First-principles data

Calculations on Si at the B position (SiB) in hexagonal BN (at the measured lattice, charge 0, spin 1/2, about C3v symmetry, nucleus: B with 3 N at 1.45 Å, 4.05 Å from the atom with the most spin, mean of 3 alike) with HSE06 yield an e²qQ/h for ¹¹B of 3.72 MHz, an electric field gradient asymmetry parameter of 0.00 and a spin-up minus spin-down electron count in the atom's Voronoi cell of 0.001 electrons.
Calculations on the N–B complex (NO–BMg) in periclase (MgO) (charge -1, spin 1/2, about Cs symmetry, nucleus: B with 1 N at 1.42 Å, 1 O at 1.50 Å and 1 Mg at 2.38 Å, part of the defect and with the most spin) with r2SCAN on HSE06 geometries (remark: this charge is never the stable one) yield an e²qQ/h for ¹¹B of 3.48 MHz and a spin-up minus spin-down electron count in the atom's Voronoi cell of 0.666 electrons.